First-principles data

| Compound | System | Functional | Remark | C_Q(²H) [MHz] | Asymmetry parameter of the nuclear quadrupole interaction |
|---|---|---|---|---|---|
| amorphous InGaZnO4 of low density (4.75 g/cm³) | H atom (of a hydroxyl; nearest O at 0.977 and 1.91 Å; its O has Ga at 1.89 Å (which has 4 O), In at 2.17 Å (5 O)) at interstitial H (charge +1; as a hydroxyl; nearest metals Ga at 2.5 Å, Ga at 2.7 Å, In at 2.8 Å, Ga at 3.3 Å and Ga at 3.9 Å) | DFT (r2SCAN) | such values missed their lab check, which had only other elements; a learned potential made the glass; includes a lasting rearrangement of the glass | 0.258 | 0.05 |